Calculated properties

Task: estimate the DFT-r2SCAN result for a (01-15) slab of CeIr3 intermetallic in R-3m, #166.
Answer: surface formation energy 2.1 J/m^2

Task: estimate the DFT-r2SCAN result for β-NaFeO2-type cadmium germanium nitride(110) surface.
Answer: surface formation energy 1.5 J/m^2

Q: What does HSEsol give for ordered Mg0.25Cd0.75Te in Amm2, #38?
A: The magnetic moment is 0.0 μB per atom.

Task: estimate the DFT-r2SCAN result for PdPt8 intermetallic in I4/mmm, #139 (remark: the magnetic order is undecided).
Answer: magnetic moment 0.3 μB per atom